## HfTi3N5 (Cmcm), double counting: following, bands: r2scan, kelvin: 600, wavelength: 5000
r2SCAN+DMFT at 600 K with no U on the anions, paramagnetic, from the conductivity under 0.5 eV results
plasma energy from the DMFT conductivity integrated up to 0.5 eV: 2.90 eV

## Fe2Al2SiTe2 (P2_1/m)
r2SCAN+DMFT at 600 K with no U on the anions and a fixed double counting, paramagnetic, from the conductivity under 0.5 eV results
plasma energy from the DMFT conductivity integrated up to 0.5 eV: 2.43 eV

## Ca4Ti5N9 (C2/m), double counting: following, bands: r2scan, kelvin: 600, wavelength: 5000
r2SCAN+DMFT at 600 K with no U on the anions, paramagnetic, from the conductivity under 0.5 eV results
plasma energy from the DMFT conductivity integrated up to 0.5 eV: 2.44 eV

## CeTiN2 (C2/m)
r2SCAN+DMFT at 600 K with no U on the anions and no 4f levels on trivalent Ce, paramagnetic, from the conductivity under 0.5 eV results
plasma energy from the DMFT conductivity integrated up to 0.5 eV: 3.00 eV

## FeAl2Si2 (C2/m)
r2SCAN+DMFT at 600 K with a fixed double counting, paramagnetic, from the conductivity under 0.5 eV results
plasma energy from the DMFT conductivity integrated up to 0.5 eV: 4.11 eV

## Sr3Ni2(CN2)N2 (P-4m2), double counting: following, bands: r2scan, kelvin: 600, wavelength: 5000
r2SCAN+DMFT at 600 K with no U on the anions, paramagnetic, from the conductivity under 0.5 eV results
plasma energy from the DMFT conductivity integrated up to 0.5 eV: 2.85 eV

## Fe6Ga2GeAsTe6 (P3m1), double counting: fixed, bands: r2scan, kelvin: 600, wavelength: 5000
r2SCAN+DMFT at 600 K with no U on the anions and a fixed double counting, paramagnetic, from the conductivity under 0.5 eV results
plasma energy from the DMFT conductivity integrated up to 0.5 eV: 2.40 eV

## CrTiN2 (R-3m), double counting: following, bands: r2scan, kelvin: 600, wavelength: 5000
r2SCAN+DMFT at 600 K with no U on the anions, paramagnetic, from the conductivity under 0.5 eV results
plasma energy from the DMFT conductivity integrated up to 0.5 eV: 3.28 eV

## LiNi3O4 (Pm-3m), double counting: following, bands: r2scan, kelvin: 600, wavelength: 5000
r2SCAN+DMFT at 600 K with no U on the anions, paramagnetic, from the conductivity under 0.5 eV results
plasma energy from the DMFT conductivity integrated up to 0.5 eV: 2.69 eV

## Fe3N (C222_1)
r2SCAN+DMFT at 600 K with no U on the anions and a fixed double counting, paramagnetic, from the conductivity under 0.5 eV results
plasma energy from the DMFT conductivity integrated up to 0.5 eV: 4.56 eV

## Ti2O3 (C2/c), double counting: following, bands: r2scan, kelvin: 600, wavelength: 633
r2SCAN+DMFT at 600 K with no U on the anions, paramagnetic, from the conductivity under 0.5 eV results
remark: as a metal, which may be false
plasma energy from the DMFT conductivity integrated up to 0.5 eV: 2.68 eV

## CsCo2S2 (I4/mmm), double counting: fixed, bands: r2scan, kelvin: 600, wavelength: 5000
r2SCAN+DMFT at 600 K with no U on the anions and a fixed double counting, paramagnetic, from the conductivity under 0.5 eV results
plasma energy from the DMFT conductivity integrated up to 0.5 eV: 2.64 eV

## MnFeB4 (Pmc2_1), double counting: fixed, bands: r2scan, kelvin: 600, wavelength: 5000
r2SCAN+DMFT at 600 K with a fixed double counting, paramagnetic, from the conductivity under 0.5 eV results
plasma energy from the DMFT conductivity integrated up to 0.5 eV: 2.86 eV

## LiCu2Mn5Te8 (P-4m2), double counting: fixed, bands: r2scan, kelvin: 600, wavelength: 5000
r2SCAN+DMFT at 600 K with no U on the anions and a fixed double counting, paramagnetic, from the conductivity under 0.5 eV results
plasma energy from the DMFT conductivity integrated up to 0.5 eV: 2.34 eV

## MnBe (Pm-3m), double counting: fixed, bands: r2scan, kelvin: 600, wavelength: 5000
r2SCAN+DMFT at 600 K with a fixed double counting, paramagnetic, from the conductivity under 0.5 eV results
plasma energy from the DMFT conductivity integrated up to 0.5 eV: 4.51 eV